At the PBEsol level, orthorhombic ordered Sc0.6In0.4N (space group Immm, no. 71) (remark: doubtful) shows an average electron effective mass of 0.46 mₑ.